First-principles data

According to r²SCAN, AgPtTeO6 [C2/c] (calculated at 300 K) has a lattice contribution to the thermal conductivity along a within one grain of size 100 nm of 8.4 W/mK, a phonon thermal conductivity in the b direction inside one 100 nm grain of 7.4 W/mK and a c-axis κph within one 100 nm crystallite of 2.4 W/mK.
At the r2SCAN+rVV10 level, ZnGaAlTe4 [I-4] (calculated at 300 K) shows a lattice contribution to the thermal conductivity along a within one grain of size 100 nm of 2.9 W/mK, a phonon thermal conductivity in the b direction inside one 100 nm grain of 2.9 W/mK and a c-axis κph within one 100 nm crystallite of 3.1 W/mK.
According to r²SCAN, Ba2MgReN4 [P2_1/m] (calculated at 300 K) (remark: metallic, and in good metals electrons carry most of the heat; the lattice part leaves out scattering by electrons, so may be too high) has a lattice contribution to the thermal conductivity along a within one grain of size 100 nm of 2.3 W/mK, a phonon thermal conductivity in the b direction inside one 100 nm grain of 3.2 W/mK and a c-axis κph within one 100 nm crystallite of 3.0 W/mK.
At the r²SCAN level, CaAlF5 [P21/c] (at 300 K) shows a lattice contribution to the thermal conductivity along a within one grain of size 100 nm of 1.9 W/mK, a phonon thermal conductivity in the b direction inside one 100 nm grain of 2.0 W/mK and a c-axis κph within one 100 nm crystallite of 3.3 W/mK.
At the r²SCAN level, KNbS2 [P63/mmc] (at 300 K) shows a lattice contribution to the thermal conductivity along a within one grain of size 100 nm of 10 W/mK, a phonon thermal conductivity in the b direction inside one 100 nm grain of 10 W/mK and a c-axis κph within one 100 nm crystallite of 3.7 W/mK.
According to r2SCAN+rVV10, Rb2CuTaSe4 [Fddd] (calculated at 300 K) has a lattice contribution to the thermal conductivity along a within one grain of size 100 nm of 1.1 W/mK, a phonon thermal conductivity in the b direction inside one 100 nm grain of 0.43 W/mK and a c-axis κph within one 100 nm crystallite of 0.28 W/mK.
According to r2SCAN+U, dolomite-type CaCo(CO3)2 (calculated at 300 K) has a lattice contribution to the thermal conductivity along a within one grain of size 100 nm of 4.7 W/mK, a phonon thermal conductivity in the b direction inside one 100 nm grain of 4.7 W/mK and a c-axis κph within one 100 nm crystallite of 3.5 W/mK.
At the r2SCAN+rVV10 level, ZnGaSnSb3 [Imm2] (calculated at 600 K) shows a lattice contribution to the thermal conductivity along a within one grain of size 100 nm of 3.6 W/mK, a phonon thermal conductivity in the b direction inside one 100 nm grain of 3.5 W/mK and a c-axis κph within one 100 nm crystallite of 2.1 W/mK.
At the r2SCAN+U level, Zn2WO4 [C2/c] (calculated at 300 K) shows a lattice contribution to the thermal conductivity along a within one grain of size 100 nm of 1.4 W/mK, a phonon thermal conductivity in the b direction inside one 100 nm grain of 0.82 W/mK and a c-axis κph within one 100 nm crystallite of 1.9 W/mK.
At the r²SCAN level, yttrium oxide carbodiimide (Y2O2(CN2)) [P-3m1] (calculated at 300 K) shows a lattice contribution to the thermal conductivity along a within one grain of size 100 nm of 8.5 W/mK, a phonon thermal conductivity in the b direction inside one 100 nm grain of 8.5 W/mK and a c-axis κph within one 100 nm crystallite of 4.3 W/mK.
According to r2SCAN+rVV10, MgAl2TeSe3 [P1] (calculated at 300 K) has a lattice contribution to the thermal conductivity along a within one grain of size 100 nm of 3.4 W/mK, a phonon thermal conductivity in the b direction inside one 100 nm grain of 3.6 W/mK and a c-axis κph within one 100 nm crystallite of 4.4 W/mK.
According to r2SCAN+U, Mg2MnO4 [Cmmm] (calculated at 600 K) has a lattice contribution to the thermal conductivity along a within one grain of size 100 nm of 5.4 W/mK, a phonon thermal conductivity in the b direction inside one 100 nm grain of 4.9 W/mK and a c-axis κph within one 100 nm crystallite of 15 W/mK.